Computed values

We ran PET-OMAD-S (machine-learned potential) on a neutral N interstitial in antifluorite Be2B [Fm-3m] (48-atom cell, Be-rich) and found that its formation energy is -2.4 eV.